Computed values

formula  case  method  remark  result
a-In-Ga-O (cation ratio In:Ga = 3:1)  O vacancy with one H 3.4 Å away (charge 0; as H on metal; the missing O was bonded to 2 In and 1 Ga; the metals nearest to the vacant site are In at 2.0 Å, In at 2.1 Å, In at 3.4 Å, In at 3.5 Å and In at 3.7 Å)  HSE  not checked against measurements; a learned potential made the glass  energy with respect to the mean of the two adjacent charge states (positive means this state is never stable) 1.31 eV
a-In-Zn-O (cation ratio In:Zn = 1:3)  interstitial H (charge 0; as H on metal; nearest metals Zn at 1.7 Å, Zn at 2.0 Å, Zn at 2.0 Å, Zn at 2.7 Å and Zn at 3.1 Å)  HSE  not checked against measurements; a learned potential made the glass; the structure isn't a minimum in HSE06  ΔE vs. mean of neighbouring charge states (positive if this form is never stable, hydride at -1 only) 2.07 eV
amorphous In-Zn oxide (In:Zn = 2:1)  O vacancy holding one H (charge 0; as H on metal; the missing O was bonded to 2 In and 1 Zn; nearest metals In at 2.1 Å, In at 2.2 Å, Zn at 2.8 Å, In at 3.5 Å and Zn at 3.7 Å)  HSE  not checked against measurements; a learned potential made the glass; it may ionize in a larger cell  energy with respect to the mean of the two adjacent charge states (positive means this state is never stable) 0.61 eV
amorphous In-Ga oxide (In:Ga = 1:1)  interstitial H (charge 0; as H on metal; nearest metals Ga at 1.9 Å, Ga at 2.5 Å, In at 2.7 Å, Ga at 2.7 Å and In at 2.7 Å)  HSE  not checked against measurements; a learned potential made the glass  ΔE vs. mean of neighbouring charge states (positive if this form is never stable, hydride at -1 only) 2.09 eV
In-Ga-Zn oxide (amorphous, 4:1:1 metal atomic ratio)  interstitial H (charge 0; as H on metal; nearest metals Zn at 1.8 Å, Zn at 2.3 Å, Zn at 2.3 Å, Ga at 2.3 Å and Ga at 2.5 Å)  HSE  not checked against measurements; a learned potential made the glass; the structure isn't a minimum in HSE06  ΔE vs. mean of neighbouring charge states (positive if this form is never stable, hydride at -1 only) 2.20 eV
amorphous Ga-Zn oxide (Ga:Zn = 1:2)  O vacancy holding one H (charge 0; as H on metal; the missing O was bonded to 2 Ga and 1 Zn; nearest metals Zn at 1.7 Å, Ga at 2.1 Å, Ga at 2.1 Å, Ga at 3.4 Å and Zn at 3.4 Å)  HSE  not checked against measurements; a learned potential made the glass; it may ionize in a larger cell  energy with respect to the mean of the two adjacent charge states (positive means this state is never stable) 0.41 eV